Simulation summary

Task: estimate the transition-state theory on rev-vdW-DF2//r²SCAN+rVV10 result for the reaction HfCl4 → HfCl4* (between the inhibitors) at a full inhibitor layer of ethanol (bound by EtOH → C2H5O* + ½ H2; 5.7 per nm²) on clean Ru(0001) (1.57 nm² cell, gas at 10 Pa) (remark: not checked against measurements; from a constrained structure, not a true saddle; the inhibitors move aside, over an unknown barrier; the top may be a constrained point on the way into the layer; with estimated vibrations).
Answer: log10 of the net rate per site in s⁻¹, ignoring competing reactions (150 °C) -1.7, log10 of the net rate per site in s⁻¹, ignoring competing reactions (250 °C) -1.5 and log10 of the net rate per site in s⁻¹, ignoring competing reactions (350 °C) -1.4

Task: estimate the optB88-vdW//rev-vdW-DF2 result for the reaction Al(CH3O)(CH3)2* → Al(CH3O)(CH3)* + CH3* on Al-terminated Al3Ta(110) (remark: this method puts whole depositions too far uphill).
Answer: reaction energy (each species adsorbed separately) 0.21 eV

Task: estimate the optB88-vdW//r²SCAN+rVV10 result for the reaction O-H* + Ru(EtCp)2 → O-Ru(EtCp)* + EtCpH (Ru(EtCp)2 = bis(ethylcyclopentadienyl)ruthenium) at a full inhibitor layer of acetic acid (bound by AcOH + OH* → C2H3O2* + H2O; 0.7 per nm²) on methylated amorphous SiO2 (a model of SiOCH), with 2.8 Si-CH3 and 1.4 OH per nm² (1.45 nm² cell) (remark: not checked against measurements; one patch of a glass that a learned potential made; the slab may have a lower form).
Answer: transition-state energy (relative to the separated reactants) 1.29 eV, activation barrier (from the adsorbed state) 2.24 eV, shift of the transition-state energy by the inhibitor (inhibited less uninhibited surface, each at its best site) 0.48 eV, reaction energy (from the separated reactants to the adsorbed products) 0.48 eV and reaction energy (from the separated reactants to the separated products) 2.11 eV

Q: What does DFT-PBEsol give for Si-site Cl at the coincidence heterointerface of CoSi2(111) and cubic (3C) SiC(111) with both surfaces terminated by Si (one solute atom per 1.10 nm², matched at 9:13 surface cells, rotated by 13.9°, SiC strained by 1.5% and 1.5%) (remark: the same calculation in r2SCAN missed its lab check; an idealized interface, with no sites tried inside the SiC; includes a transfer of charge that parted faces wouldn't have)?
A: The Rice-Wang change in the work of separation per solute atom (negative if embrittling) (solute on the SiC fracture surface) is -2.72 eV.

Task: estimate the r²SCAN on HSE06 geometries result for Mg on Zn's site next to a vacancy of Zn in wurtzite ZnO (P63mc) (charge 0, spin 1, about C1 symmetry, nucleus: Zn with 4 O at 1.94 to 2.00 Å, 3.97 Å from the atom with the most spin) (remark: the isotropic part lacks core polarization).
Answer: isotropic ⁶⁷Zn hyperfine coupling a -10.3 MHz and axial ⁶⁷Zn hyperfine coupling b (A∥ = a + 2b) -1.17 MHz

Task: estimate the r²SCAN+rVV10//rev-vdW-DF2 result for the elementary step AlHI2* → AlHI* + I* at the Al/Sc-terminated (111) surface of Al3Sc (remark: the same calculation in rev-vdW-DF2 missed its lab check).
Answer: activation barrier from the adsorbed reactant 0.14 eV and energy of the transition state relative to the gas-phase reactant -2.15 eV

Task: estimate the r²SCAN+rVV10 result for LaErO3 with the perovskite structure (stress-free, space group Pnma) (remark: not checked against measurements; 4f levels left out).
Answer: share of O in the valence band edge 0.85, share of Er in the valence band edge 0.10, share of La in the valence band edge 0.06, share of La in the conduction band edge 0.64 and share of Er in the conduction band edge 0.33

Q: What does ωB97X-D3(BJ) give for the transition state for the gas-phase addition reaction RuO4 + NH3 → RuO2(NH2O)(OH) (singlet path)?
A: The magnitude of the imaginary frequency is 1041 cm-1, the Ru-N distance (additional bond between the two reactants) is 2.97 Å, the Ru-N Mayer bond order (additional bond between the two reactants) is 0.18, the total Hirshfeld charge on the first reactant's atoms is -0.37 e and the magnitude of the net spin population on the first reactant's atoms is 0.25.

Q: What does B2GP-PLYP-D3(BJ)//ωB97X-D3(BJ) give for the unimolecular gas-phase decomposition of Ru(C6H6)2 to Ru(C6H6) + C6H6 (remark: not checked against measurements)?
A: The bond dissociation energy at 0 K is 2.40 eV.

Q: What does rev-vdW-DF2 give for Ir(MeCp)(cod) adsorbed on Ir(111) precovered with 0.6 (MeCp) per nm² (1.61 nm² cell, cod: 1,5-cyclooctadiene) (remark: this method missed its lab check on clean surfaces)?
A: The adsorption energy (negative if bound) is -1.16 eV.

Task: estimate the rev-vdW-DF2 result for an adlayer of Cp on Si/Ti-terminated C54-TiSi2(131) (axes a < b < c) (1.11 nm² cell).
Answer: work function (0.9 per nm²) 4.24 eV, mean Bader charge per adsorbate (0.9 per nm²) -0.48 e, work function (1.8 per nm²) 4.16 eV, mean Bader charge per adsorbate (1.8 per nm²) -0.50 e, work function (2.7 per nm²) 4.21 eV and mean Bader charge per adsorbate (2.7 per nm²) -0.52 e

Q: What does HSE06 on r²SCAN+rVV10 geometries give for Ti-substituted Pca2₁ Hf0.5Zr0.5O2, 6.25% of cation sites ((111) film at +1% biaxial strain, one quasi-random Hf15Zr15Ti2O64 cell, uniform polarization reversal with the polar and spacer layers swapping roles) (remark: not checked against measurements; may be too low, as this method's own top may lie elsewhere; another path to the same state is lower)?
A: The switching barrier is 25.8 meV per formula unit.

Task: estimate the DFT-PBEsol result for Ni5LaP3 (Cmcm) (r2SCAN structure, axes a < c < b).
Answer: product ρλ of resistivity and mean free path (constant mean free path, along a) 14.8 ×10⁻¹⁶ Ω m², product ρλ of resistivity and mean free path (constant mean free path, along b) 20.7 ×10⁻¹⁶ Ω m², product ρλ of resistivity and mean free path (constant mean free path, along c) 18.7 ×10⁻¹⁶ Ω m² and product ρλ of resistivity and mean free path (constant mean free path, from the conductivity's mean over directions) 17.7 ×10⁻¹⁶ Ω m²

Task: estimate the transition-state theory on rev-vdW-DF2//r²SCAN+rVV10 result for MoO2Cl2 adsorbed on a full inhibitor layer of ethanol (bound by EtOH → C2H5O* + ½ H2; 4.7 per nm²) on bare Cu(111) (1.48 nm² cell) (remark: not checked against measurements; the inhibitors move aside, over an unknown barrier; with estimated vibrations).
Answer: Arrhenius activation energy of molecular desorption (400 °C) 1.30 eV, log10 of the rate constant of molecular desorption in s⁻¹ (250 °C) 4.8, log10 of the rate constant of molecular desorption in s⁻¹ (400 °C) 7.7 and log10 of the rate constant of molecular desorption in s⁻¹ (550 °C) 9.4

Q: What does BEEF-vdW on rescaled rev-vdW-DF2 geometries give for Sn in place of one Si atom 0.6 Å below the Co/Si-terminated CoSi(100) surface (Sn relaxes off the site) (remark: the same calculation in rev-vdW-DF2 missed its lab check on pure metals)?
A: The segregation energy (from the like site 4.4 Å deep, negative if this site is favored) is -1.58 eV.

Q: What does ωB97M-V//ωB97X-D3(BJ) give for gaseous VO2⁻ (triplet, anion of: vanadium dioxide) (remark: the singlet is spin-contaminated, so the true gap is probably about twice this)?
A: The electronic energy of the singlet relative to the triplet is 0.24 eV.

Q: What does transition-state theory on r²SCAN+rVV10 give for the reaction Si-C + H2O → Si-OH + H-C of one molecule with one Si-C bond in a-SiCN:H (21 at.% H, Si46N32C26H28) (at one 1.92 Å bond picked as typical, with the attacked Si bonded to 1 H, 1 N and 2 C, and the leaving C to 4 Si at angles of 97°, 111° and 119° to the bond) (remark: not checked against measurements; the glass is a bond-switching model; this glass's gap and easiest reactions may be those of defects; no tunnelling or back reaction)?
A: The log10 of the rate constant in s⁻¹ (once the molecule is beside the bond, 400 °C) is 1.4, the log10 of the rate per bond in s⁻¹ (in equilibrium with the gas at 1 bar, 400 °C) is -3.0, the log10 of the rate constant in s⁻¹ (once the molecule is beside the bond, 900 °C) is 6.4 and the log10 of the rate per bond in s⁻¹ (in equilibrium with the gas at 1 bar, 900 °C) is 0.5.

Q: What does scalar-relativistic MP2 give for a free pair of neutral aluminum and arsenic atoms (lowest electronic state found, classical scattering by the repulsive part of the potential, by centre-of-mass energy) (remark: not checked against measurements)?
A: The momentum-transfer cross section (at 100 eV) is 3.16 Å², the momentum-transfer cross section (at 300 eV) is 1.83 Å², the momentum-transfer cross section (at 1000 eV) is 0.926 Å² and the momentum-transfer cross section (at 3000 eV) is 0.426 Å².

Q: What does r²SCAN with HSE06 band edges give for a Sc-for-Ga substitution (Sc_Ga) in alpha-Ga2O3?
A: The only stable charge is 0.00 e.

Task: estimate the transition-state theory on RPBE//r²SCAN+rVV10 result for the reaction AsH3(g) → AsH2* + H* (dissociative adsorption; AsH2 goes to the Si atom and H to the Ge atom) at the two atoms of one dimer (bare Si and bare Ge) on clean Si0.75Ge0.25(001)-2×1, strained to the lattice of Si (−1.0%) (2.36 nm² cell) (remark: r2SCAN+rVV10 missed its lab check on barriers; one random arrangement of the alloy).
Answer: log10 of the rate of crossing the barrier in s⁻¹ (from the gas at 1 Torr, per free site, 400 °C) -0.3, log10 of the rate of crossing the barrier in s⁻¹ (from the gas at 1 Torr, per free site, 600 °C) 0.3, log10 of the rate of crossing the barrier in s⁻¹ (from the gas at 1 Torr, per free site, 800 °C) 0.8, log10 of the rate of crossing the barrier in s⁻¹ (from the gas at 1 Torr, per free site, 1000 °C) 1.1, log10 of the rate constant of crossing the barrier in s⁻¹ (from the adsorbed state, 400 °C) 7.9 and log10 of the rate constant of crossing the barrier in s⁻¹ (from the adsorbed state, 600 °C) 9.0

Q: What does HSE06 ΔSCF on r²SCAN+rVV10 geometries give for a Cl atom (bonded to Ti; accepting an H bond from O; one of 4 alike) of intact adsorbed TiCl4 on hydroxylated (111)-oriented MgO slab with 13.1 bridged OH groups per nm² (coverage 1.09 per nm²) (remark: not checked against measurements; a bond of the surface opens)?
A: The core-level Cl 2p3/2 binding-energy shift (relative to Cl bonded to Ti in gaseous TiCl4) is -5.08 eV.

Q: What does r²SCAN+rVV10 give for a Pca2_1 HfO2 (001) slab in vacuum (3 cation layers) (polar axis c, bare) (remark: not checked against measurements; it may have no barrier to the lower form; only metastable)?
A: The spacing between cation layers 1 and 2 (counted from the polarization's positive face) is 2.440 Å and the spacing between cation layers 2 and 3 (counted from the polarization's positive face) is 2.500 Å.

Task: estimate the DFT (r2SCAN) result for an O atom (bonded to 1 In and 2 Ga; 3.86 Å from the defect) at interstitial H (charge +1; as a hydroxyl; nearest metals In at 2.7 Å, Ga at 2.9 Å, In at 2.9 Å, Ga at 3.2 Å and Ga at 3.3 Å) in non-crystalline In–Ga–Zn oxide with [In]:[Ga]:[Zn] = 1:2:1 (remark: such values missed their lab check; a learned potential made the glass; includes a lasting rearrangement of the glass).
Answer: quadrupole coupling C_Q of ¹⁷O 4.94 MHz and field-gradient asymmetry η 0.40

Task: estimate the ωB97X-D3(BJ) result for gaseous Sn(SiH3)Cl3.
Answer: dipole moment 3.99 D